Computed values

Compound & Space group & System & Theory & Remark & Formation energy [eV] \\
\hline
Y$_8$ZnTe$_4$Se$_3$ & R$\bar{3}$m & neutral point defect Te$_{i}$, 32-atom cell, μ$_i$ = μ$_i$(pure element) & r²SCAN+SOC & doubtful: it includes the strain energy of another functional's geometry & 1.22 \\
MoPd5 & Cmmm & neutral Mo vacancy, 36-atom cell, Mo-rich & DFT-r2SCAN & - & 0.97 \\
Pt$_5$Cu$_6$ & P1 & neutral point defect B$_{i}$, in the platinum-rich limit, using a cell of 33 atoms & DFT-HSE06 & doubtful: it includes the strain energy of another functional's geometry & 0.01 \\
ScZrIrAg & F$\bar{4}$3m & neutral point defect V$_{Zr}$, 32-atom cell, μ$_i$ = μ$_i$(pure element) & DFT-HSE06 & doubtful: it includes the strain energy of another functional's geometry & 1.04 \\
Zr2Sn3S3Se7 & P1 & neutral Sn vacancy (site 1 of 3), 30-atom cell, from the pure elements & DFT (LDA) & doubtful: it includes the strain energy of another functional's geometry & 4.15 \\
ordered WS$_{0.5}$SeTe$_{0.5}$ & P3m1 & neutral point defect V$_{W}$ (next to 3 Se and 3 Te), 24-atom cell, μ$_i$ = μ$_i$(pure element) & optB88-vdW & doubtful: it includes the strain energy of another functional's geometry & 2.34 \\
CrAl8 & I4/mmm & neutral Al vacancy (next to 10 Al and 2 Cr), 27-atom cell, Cr-rich & DFT-PBEsol & - & 0.70 \\
Ti$_3$Mo$_3$Al$_2$ & R32 & neutral point defect C$_{i}$, 32-atom cell, μ$_i$ = μ$_i$(pure element) & optPBE-vdW & doubtful: it includes the strain energy of another functional's geometry & 0.81 \\
ordered In$_{0.25}$Ga$_{0.75}$As$_{0.5}$Sb$_{0.5}$ & Pmm2 & neutral point defect V$_{Sb}$ (next to 2 Ga and 2 In), 32-atom cell, μ$_i$ = μ$_i$(pure element) & DFT-PBEsol & - & 1.75 \\
Au$_6$AgIn$_2$Sb & Cm & neutral point defect V$_{Au}$ (next to 1 Ag, 5 Au, 3 In and 1 Sb), 30-atom cell, μ$_i$ = μ$_i$(pure element) & DFT-r2SCAN & - & 0.34 \\
Ca$_2$Rh$_3$P & R$\bar{3}$m & neutral point defect Rh$_{Ca}$, 24-atom cell, μ$_i$ = μ$_i$(pure element) & vdW-DF-C09 & doubtful: it includes the strain energy of another functional's geometry & 2.51 \\
ordered La$_2$Br$_{2.5}$Cl$_{0.5}$ & C2/m & neutral point defect V$_{Br}$ (site 2 of 3), 30-atom cell, μ$_i$ = μ$_i$(pure element) & DFT-PBEsol & - & 4.10 \\